Computed values

* W(110) (clean surface), (cyclopentadienyl)tris(dimethylamido)hafnium adsorbed on a full inhibitor layer of hexanethiol (bound by HexSH → C6H13S* + ½ H2; 6.1 per nm²), 1.48 nm² surface unit cell: optB88-vdW//r2SCAN+rVV10 (remark: not checked against measurements) molecular adsorption energy (negative if bound) -0.57 eV
* bare TiN(100), bis(ethylcyclopentadienyl)ruthenium adsorbed, 1.16 nm² cell: rev-vdW-DF2//r2SCAN+rVV10 (remark: not checked against measurements; its electronic state is in doubt) molecular adsorption energy (negative if bound) -0.86 eV
* a-Ta2O5 (4.7 OH/nm²), HfCl4 adsorbed on a full inhibitor layer of butylphosphonic acid (bound by BuPO3H2 + OH* → PC4H10O3* + H2O; 4.7 per nm²), 1.27 nm² surface unit cell: r2SCAN+rVV10 (remark: not checked against measurements; one patch of a glass that a learned potential made; the slab has a lower form) molecular adsorption energy (negative if bound) -0.50 eV
* Mo(110) (clean surface), octylphosphonic acid adsorbed, 1.54 nm² surface unit cell: rev-vdW-DF2//r2SCAN+rVV10 (remark: this method missed its lab check on desorption; crowded by its periodic images) molecular adsorption energy (negative if bound) -2.13 eV
* methylated amorphous SiO2 (a model of SiOCH), with 2.8 Si-CH3 and 1.4 OH per nm², acetic acid adsorbed, 1.45 nm² cell: r2SCAN+rVV10 (remark: not checked against measurements; a lower, reacted state exists; one patch of a glass that a learned potential made; the slab may have a lower form) molecular adsorption energy (negative if bound) -0.85 eV
* a-Al2O3 (7.2 OH/nm²), MoO2Cl2 adsorbed on a full inhibitor layer of ethanethiol (bound by EtSH + OH* → C2H5S* + H2O; 4.5 per nm²), 1.11 nm² surface unit cell: r2SCAN+rVV10 (remark: not checked against measurements; one patch of a glass that a learned potential made; the slab has a lower form) molecular adsorption energy (negative if bound) -1.00 eV
* Cu(111) (clean surface), (cyclopentadienyl)tris(dimethylamido)hafnium adsorbed on a full inhibitor layer of HCOOH (bound by HCOOH → CHO2* + ½ H2; 6.7 per nm²), 1.48 nm² surface unit cell: rev-vdW-DF2//r2SCAN+rVV10 (remark: not checked against measurements) molecular adsorption energy (negative if bound) -0.84 eV
* a-HfO2 (6.7 OH/nm²), MoCl5 adsorbed, 1.19 nm² surface unit cell: optB88-vdW//r2SCAN+rVV10 (remark: not checked against measurements; includes a rearrangement of the surface; one patch of a glass that a learned potential made) molecular adsorption energy (negative if bound) -2.71 eV
* amorphous Si3N4 with 4.3 NH2 and 4.3 NH per nm², Mo(CO)6 adsorbed on a full inhibitor layer of 2,2,6,6-tetramethyl-3,5-heptanedione (enol) (bound by Hthd + NH2* → C11H19O2* + NH3; 1.7 per nm²), 1.16 nm² cell: ωB97M-V//r2SCAN+rVV10 (remark: not checked against measurements; one patch of a glass that a learned potential made; the slab has a lower form) molecular adsorption energy (negative if bound) -0.50 eV
* amorphous TiO2 with 4.1 OH per nm², dicarbonyl(cyclopentadienyl)(ethyl)ruthenium adsorbed, 1.46 nm² cell: ωB97M-V//r2SCAN+rVV10 (remark: not checked against measurements; one patch of a glass that a learned potential made) molecular adsorption energy (negative if bound) -1.04 eV
* clean NiSi(010) (Pnma setting, b the shortest axis), tricarbonyl(trimethylenemethane)ruthenium adsorbed, 1.13 nm² surface unit cell: rev-vdW-DF2//r2SCAN+rVV10 (remark: not checked against measurements; a lower, reacted state exists; the adsorbed molecule has a nearly broken bond; the slab has a lower form) molecular adsorption energy (negative if bound) -1.56 eV
* Co(0001) (clean surface), H2O adsorbed on a full inhibitor layer of bis(dimethylamino)dimethylsilane (bound by SiMe2(NMe2)2 → SiC6H17N2* + ½ H2; 0.7 per nm²), 1.47 nm² surface unit cell: optB88-vdW//r2SCAN+rVV10 (remark: r2SCAN+rVV10 missed its lab check on layers' densities and losses) molecular adsorption energy (negative if bound) -0.41 eV
* amorphous WO3 slab with a surface OH density of 4.1 per nm², modeling the native oxide on tungsten, tetrakis(dimethylamido)hafnium adsorbed on a full inhibitor layer of acetic acid (bound by AcOH + OH* → C2H3O2* + H2O; 3.4 per nm²), less one molecule per cell,, 1.46 nm² surface unit cell: rev-vdW-DF2//r2SCAN+rVV10 (remark: not checked against measurements; one patch of a glass that a learned potential made) molecular adsorption energy (negative if bound) -1.27 eV
* bare Ru(0001), RuO4 adsorbed on a full inhibitor layer of butylamine (bound by BuNH2 → C4H10N* + ½ H2; 2.5 per nm²), 1.57 nm² cell: rev-vdW-DF2//r2SCAN+rVV10 (remark: not checked against measurements) molecular adsorption energy (negative if bound) -4.54 eV
* m-ZrO2(-111) hydroxylated with 4.5 bridging OH nm⁻², MoCl5 adsorbed on a full inhibitor layer of acetic acid (bound by AcOH + OH* → C2H3O2* + H2O; 4.5 per nm²), less one molecule per cell,, 1.33 nm² surface unit cell: HSE06-D3(BJ)//r2SCAN+rVV10 (remark: not checked against measurements) molecular adsorption energy (negative if bound) -1.20 eV
* amorphous MoO3 with an OH density of 4.1 nm⁻², as a model of native Mo oxide, HfCl4 adsorbed on a full inhibitor layer of (dimethylamino)trimethylsilane (bound by SiMe3(NMe2) + H* → SiC3H9* + C2H7N; 2.7 per nm²), less one molecule per cell,, 1.46 nm² surface unit cell: optB88-vdW//r2SCAN+rVV10 (remark: not checked against measurements; one patch of a glass that a learned potential made) molecular adsorption energy (negative if bound) -1.28 eV
* clean (110) surface of NiAl, HfCl4 adsorbed, 0.92 nm² surface unit cell: RPBE//r2SCAN+rVV10 (remark: not checked against measurements) molecular adsorption energy (negative if bound) 0.10 eV
* Pt(111) (clean surface), tricarbonyl(trimethylenemethane)ruthenium adsorbed on a full inhibitor layer of (dimethylamino)trimethylsilane (bound by SiMe3(NMe2) → SiC5H14N* + ½ H2; 1.8 per nm²), 1.67 nm² surface unit cell: r2SCAN+rVV10 (remark: not checked against measurements; it binds more strongly between the inhibitors) molecular adsorption energy (negative if bound) -0.54 eV